First-principles data

Pt2MoSe4Te2 [Cm, #8]; BEEF-vdW; net magnetic moment 0.08 μB per atom
MnS2 [P-3m1, #164]; hybrid DFT (HSE06); net magnetic moment 1.00 μB per atom
Al2Zn2FeMn3 [Fmmm, #69]; DFT (PBEsol); net magnetic moment 1.20 μB per atom
U3O8 [P-62m, #189], Amm2 starting geometry; optB86b-vdW+U; net magnetic moment 0.18 μB per atom